LDA run on YGe₃(101) slab (space group Cmcm, #63) finished: work function = 4.03 eV